Computed values

According to transition-state theory on optB88-vdW//r²SCAN+rVV10, the reaction RuO4 → RuO3* + O* at a full inhibitor layer of butyltrihydroxysilane (bound by Si(nBu)(OH)3 → SiC4H11O3* + ½ H2; 5.1 per nm²), less one molecule per cell, on clean Ru(0001) surface (1.57 nm² slab cell, gas phase at 10 Pa) (remark: not checked against measurements; from a constrained structure, not a true saddle; the adsorbed precursor is ionized, so this holds only at about one per cell; the reference layer relaxed to a lower form; the top may be a constrained point on the way into the layer; with estimated vibrations) has a log10 of the rate constant from the adsorbed state in s⁻¹ at 250 °C of 2.8.

According to transition-state theory on ωB97M-V//r²SCAN+rVV10, the reaction Hf(NEtMe)4 → HfC12H32N4(H)* (in which the surface's O-H bond parts, with what it took from the surface in brackets; Hf(NEtMe)4 = tetrakis(ethylmethylamido)hafnium) at a full inhibitor layer of trimethoxy(propyl)silane (bound by Si(nPr)(OMe)3 + H* → SiC5H13O2* + CH4O; 2.5 per nm²), less one molecule per cell, on a-HfO$_{2}$ (6.7 OH/nm²) (1.19 nm² slab cell, gas phase at 10 Pa) (remark: not checked against measurements; one patch of a glass that a learned potential made; with estimated vibrations) has a base-10 logarithm of the reverse rate coefficient in s⁻¹ at 250 °C of 11.1.

At the transition-state theory on ωB97M-V//r²SCAN+rVV10 level, Mo(CO)6 adsorbed on α-cristobalite SiO$_{2}$(101) with 4.9 Q³ silanols per nm² (1.63 nm² slab cell, gas phase at 10 Pa) (remark: not checked against measurements) shows a log₁₀ of the equilibrium fractional surface coverage of the undissociated molecule at 250 °C, reactions excluded of -8.1.

According to transition-state theory on optB88-vdW//r²SCAN+rVV10, the reaction [C5HF6O2]* + Mo(CO)6 → [C5HF6O2]Mo(CO)5* + CO at a full inhibitor layer of hexafluoroacetylacetone (enol) (bound by Hhfac → C5HO2F6* + ½ H2; 2.8 per nm²) on bare TiN(100) (1.78 nm² cell, gas at 10 Pa) (remark: not checked against measurements; from a constrained structure, not a true saddle; its electronic state is in doubt; the final products' energy is unknown; with estimated vibrations) has a log10 of the net turnover frequency in s⁻¹ at 150 °C, neglecting competing reactions of -55.7, a log10 of the net turnover frequency in s⁻¹ at 250 °C, neglecting competing reactions of -45.4 and a log10 of the net turnover frequency in s⁻¹ at 350 °C, neglecting competing reactions of -38.4.

According to transition-state theory on r²SCAN+rVV10, the reaction C2H5S* + H2O → EtSH + OH* at a full inhibitor layer of ethanethiol (bound by EtSH → C2H5S* + ½ H2; 6.1 per nm²) on clean W(110) surface (1.48 nm² slab cell, gas phase at 10 Pa) (remark: this method missed its lab check on layers' densities and losses) has an Arrhenius activation energy for reaction from the adsorbed state (250 °C) of 0.27 eV, a log10(ν / s⁻¹) of the reaction out of the adsorbed state at 250 °C of 8.2, a log10 of the rate constant from the adsorbed state in s⁻¹ at 250 °C of 5.6, a base-10 logarithm of the reverse rate coefficient in s⁻¹ at 250 °C of 11.8, an activation energy from the local Arrhenius slope for gaseous product desorption at 250 °C of 1.29 eV and a lg(A/s⁻¹), desorption of the gaseous product, T = 250 °C of 18.4.

According to rev-vdW-DF2//r²SCAN+rVV10, the reaction [C4H7O2]* + HfCl4 → Cl* + [C4H7O2]HfCl3* at a full inhibitor layer of butanoic acid (bound by nPrCOOH → C4H7O2* + ½ H2; 6.1 per nm²) on clean Cu(111) surface (simulation cell cross-section 1.48 nm²) (remark: not checked against measurements) has a ΔE$_{rxn}$ (separated reactants → adsorbed products) of 0.46 eV.